{"formula": "Mo(100) slab, initially bare, with F surface coverage of 30.3 atoms per square nanometre", "case": "reaction F(g) → F(surface), surface area of 0.79 nm² per cell", "xc": "r²SCAN+rVV10", "remark": "this method missed its lab check; a rebuilt layer, which a real surface needn't reach; its electronic state is in doubt; r2SCAN+rVV10's magnetism here may be an artefact", "mean ΔE_rxn from zero up to this coverage [eV]": -4.62}
{"formula": "β-Si3N4(0001) with 6.0 OH/nm² and 6.0 NH/nm²", "case": "reaction O-H* + Hf(OtBu)4 → O-Hf(OtBu)3* + tBuOH (Hf(OtBu)4 = tetrakis(tert-butoxo)hafnium), A = 1.50 nm² per cell", "xc": "r²SCAN+rVV10", "remark": "not checked against measurements; the slab has a lower form", "reaction energy from the separated reactants to the adsorbed products [eV]": -1.64, "reaction energy to the fully separated products, referenced to the separated reactants [eV]": -0.93, "product desorption energy [eV]": 0.71}